Simulation summary

Task: estimate the r2SCAN+rVV10 result for hexagonal RhNiMg$_4$ in P6$_2$22, no. 180.
Answer: shear elastic modulus 31 GPa and tensile modulus 83 GPa

Task: estimate the r2SCAN meta-GGA result for Cu2HgIn2S5 in Cm.
Answer: volume per atom 22.1 Å3/atom

Q: What does r2SCAN+rVV10 give for monoclinic Na$_2$AgAl$_3$P$_6$S$_{18}$ in C2, no. 5?
A: The energy gain upon hole self-trapping is 0.23 eV and the self-trapped hole level depth is 0.57 eV.

Q: What does r2SCANh give for η2-AlCu?
A: The enthalpy of formation is -0.25 eV/atom.
When it is measured, the formation enthalpy is -9.8 kcal/mol (298 K).

Task: estimate the r2SCAN meta-GGA result for tetragonal Zn$_2$V in I4/mmm, no. 139.
Answer: mean E$_{vac}$ for a set of vacancies 1.51 eV

Q: What does the study of a defect in HSE06 (with r2SCAN+rVV10's lattice and size correction) give for a hafnium atom occupying a bismuth lattice site in smirnite (Bi$_2$O$_5$Te)?
A: The donor level below the CBM (HSE06) is 0.70 eV, the HSE06 acceptor ionisation energy of the defect, measured from the top of the valence band is 2.60 eV and the deepest defect level from the nearest band edge (HSE06) is 0.70 eV.

Q: What does DD-r2SCANH give for pyrochlore terbium tin oxide (remark: 4f levels left out)?
A: The offset of the lowest direct gap above the band gap computed with DD-r²SCANH is 0.00 eV.

Q: What does r2SCAN meta-GGA give for tetragonal AgBS$_2$ in I-42d, no. 122?
A: The enthalpy of formation is -0.33 eV/atom.

Task: estimate the r2SCAN meta-GGA result for the (20-21) surface of ReRu3 in P63/mmc.
Answer: E$_{vac}$ − E$_F$ 4.92 eV

Task: estimate the r2SCAN meta-GGA result for the (1-10) triclinic NbBi$_{15}$Lu$_{16}$O$_{48}$ surface in P1, no. 1.
Answer: γ$_{surf}$ 0.67 J m-2

Task: estimate the DFT (PBEsol) result for monoclinic Sn$_{16}$Cu$_{47}$Co in Cm, no. 8.
Answer: enthalpy of formation -0.01 eV/atom

Task: estimate the r2SCAN+rVV10 result for monoclinic Bi$_5$Sn$_2$In$_5$ in C2/m, no. 12.
Answer: enthalpy of formation 0.09 eV/atom

Q: What does HSE06 hybrid DFT give for cryolite-type trisodium hexafluorochromate?
A: The calculated energy band gap is 6.02 eV.

Task: estimate the HSE06 hybrid DFT result for CaFe2O4-type La$_2$BaO$_4$.
Answer: volume per atom 17.9 Å3/atom

Task: estimate the r2SCAN+U result for the (100) surface of Ni6GeO8 in Fm-3m.
Answer: γ$_{surf}$ 1.11 J m-2

Q: What does r2SCAN meta-GGA give for hexagonal Zn$_2$Au$_3$La in P6/mmm, no. 191?
A: The K$_0$ is 108 GPa.

Task: estimate the r2SCAN+rVV10 result for monoclinic Ga$_2$Ag$_2$TeSe$_3$ in C2, no. 5.
Answer: volume per atom 25.8 Å3/atom

Q: What does r2SCAN meta-GGA give for tetragonal Al$_5$Cu$_2$Zr in I4/mmm, no. 139?
A: The volume per atom is 15.0 Å3/atom.

Q: What does r2SCAN meta-GGA give for the (110) surface of Cr3Ir in Pm-3n?
A: The γ$_{surf}$ is 2.44 J m-2.

Task: estimate the r2SCAN meta-GGA result for the (100) tetragonal Pt$_4$RbSi$_4$ surface in I4/m, no. 87 (remark: perhaps lowered by a distortion).
Answer: γ$_{surf}$ 0.94 J m-2

Task: estimate the r2SCAN with independent particles and HSE06's gap, at long wavelengths result for CaMg2N2 in P-3m1 (gap: HSE06, wavelength: 589, thickness: 500).
Answer: static refractive index in the independent-particle approximation 2.20 and IPA birefringence Δn(0) in the static limit 0.085

Task: estimate the r2SCAN meta-GGA result for La17FeSn6O36 in P1.
Answer: density ρ 5.95 g/cm3, energy relative to competing phases 117 meV atom⁻¹ and cohesive energy per atom 6.26 eV/atom

Q: What does r2SCAN meta-GGA give for hexagonal Hf$_3$CaN$_4$ in P6$_3$/mmc, no. 194?
A: The volume per atom is 12.2 Å3/atom.

Q: What does r2SCAN meta-GGA give for trigonal Zr$_6$CO$_2$ in P-31m, no. 162?
A: The K$_0$ is 166 GPa.

Task: estimate the r2SCAN meta-GGA result for the (011) orthorhombic ZrIn$_{16}$Pb$_7$O$_{40}$ surface in Fmm2, no. 42.
Answer: γ$_{surf}$ 1.00 J m-2

Task: estimate the r2SCAN meta-GGA result for rhombohedral Cu$_4$MgY$_3$ in R-3m, no. 166.
Answer: magnetic moment 0.00 Bohr magnetons per atom

Q: What does RPBE give for the (010) orthorhombic TiGeSi surface in Cmcm, no. 63 (remark: on (010), O next to Ge and Ti, H to Ti)?
A: The RPBE dissociative adsorption energy of H$_2$O (adjacent fragments) is 0.30 eV.

Q: What does PET-MAD, by classical dynamics at 300 K give for orthorhombic Ti$_2$HfN$_4$ in Cmcm, no. 63 (temperature: 1600)?
A: The coefficient of linear thermal expansion (CLTE) at 300 K from MD simulations using a universal machine-learning potential is 10.1 ppm/K.

Q: What does r2SCAN meta-GGA give for the (011) triclinic HfCa$_4$N$_4$ surface in P-1, no. 2?
A: The γ$_{surf}$ is 1.17 J m-2.

Task: estimate the r2SCAN meta-GGA result for the (221) orthorhombic Zn$_3$Fe$_5$ surface in Cmmm, no. 65.
Answer: E$_{vac}$ − E$_F$ 4.75 eV

Q: What does r2SCAN meta-GGA give for hexagonal Ce$_5$Ge$_3$C in P6$_3$/mcm, no. 193?
A: The magnetic moment is 0.45 Bohr magnetons per atom.

Q: What does DFT (PBEsol) give for the (11-20) rhombohedral WTa$_6$ surface in R-3, no. 148?
A: The γ$_{surf}$ is 2.91 J m-2.